Formula  Space group  Theory  Computed band gap [eV]
Hf3Ru2Ga  P4/mmm  PBEsol+DMFT  0.0